Calculated properties

DFT-PBEsol run on ordered Hg0.5Zn0.5Se0.5S0.5 (Cc, monoclinic) finished: volume = 24 Å3/atom
DFT-r2SCAN run on Al1 C1 Ti2 (R3m, rhombohedral) finished: crystallographic density D_x = 4.033 g cm⁻³, mean NN distance = 2.297 angstrom, lattice parameter along the a axis = 3.050 angstrom, c lattice constant = 20.66 angstrom, smallest separation between any aluminum atom and another atom = 2.894 angstrom [experiment: Al1 C1 Ti2 (211 MAX phase, P63/mmc): density 4.1 g/cm³]
r2SCAN+D3(BJ)-ATM run on Nb3 Pt2 V3 (Pmm2, orthorhombic) finished: density of states within about 0.2 eV of the Fermi energy = 1.359 states/eV per atom
optB88-vdW run on TaVGe (P4/nmm) finished: density of states within about 0.2 eV of the Fermi energy = 0.600 states/eV per atom
DFT-r2SCAN run on Li1 N1 Te1 Th1 (R-3m, rhombohedral) finished: static relative permittivity = 17
DFT-PBEsol run on Al1 B1 Ga2 P4 (P3m1, trigonal), +1.5% biaxial strain in the (10-10) plane finished: energy relative to the unstrained structure = 5.344 meV/atom, average in-plane normal stress (+ tensile, − compressive) = 3.109 GPa
SCAN+rVV10 run on Mo1 S3 Sn1 Te1 (P3m1, trigonal), at 4 GPa finished: calculated band-gap energy = 0.0 eV
DFT-PBEsol run on Hf1 Sc2 Te4 (Cmmm, orthorhombic) finished: bulk modulus K = 54 GPa